compound, symmetry, theory, lowest Γ-point phonon frequency excluding acoustic modes (imaginary reported as negative) [cm⁻¹]
Pb1 V1 Zr1, "I4/mmm, no. 139", r2SCAN meta-GGA, 57.41